Computed values

Ti2FeAuCo2Al2 (P-4m2), +1.5% biaxial strain in the (001) plane by PBEsol -> strain perpendicular to the (001) plane -1.861 %
Cu$_2$Ni$_5$Ti (I4/mmm, #139), biaxial ε$_∥$ = -1.6%, (001) plane by r²SCAN -> strain perpendicular to the (001) plane 2.270 %